r²SCAN run on Ti2TaRe intermetallic (I4/mmm) finished: volume per atom = 16.1 Å^3/atom
r²SCAN run on dolomite-type BaTi(BO3)2 finished: DOS effective mass of electrons m_de = 4.56 mₑ, lightest principal electron mass = 1.78 mₑ, energy separation to the next conduction band at the CBM = 0.30 eV, DOS effective mass m_d* for holes = 3.18 mₑ, effective hole mass m_h* along the direction of smallest mass = 1.69 mₑ, effective hole mass m_h* along the direction of largest mass = 20.56 mₑ
r²SCAN run on LaPt6B2 (P6/mmm) finished: frequency of the highest optical mode at q = 0 neglecting LO–TO splitting = 611 cm⁻¹, lowest optical phonon frequency = 80 cm⁻¹, frequency of La vibrating in phase with its periodic images = 109 cm⁻¹
r²SCAN+D4 run on BiThO3(IO3) (Pca21) finished: enthalpy of formation = -1.97 eV per atom
r²SCAN+rVV10 run on thorium copper silicide ThCuSi (P6_3/mmc) finished: crystallographic density D_x = 8.93 g/cm³, energy relative to competing phases = -53 meV/atom, cohesive energy = 5.78 eV per atom, electronic DOS g(E_F) = 0.80 per eV per atom
HSE run on thorium silver arsenide ThAg2As2 (P-3m1) finished: static relative permittivity = 23.9
r²SCAN run on fergusonite YNbO4 (C2/c) finished: static relative permittivity = 19.6
r²SCAN+rVV10 run on potassium silver titanium selenide KAg3TiSe4 (P-43m) finished: crystallographic density D_x = 4.72 g/cm³, cohesive energy = 3.65 eV per atom